Computed values

SCAN predicts that Ta5Ge3 (I4/mcm) has a formation energy of -0.43 eV per atom.

r²SCAN+D4 predicts that CTGS (CTGS) has a formation energy of -2.94 eV per atom.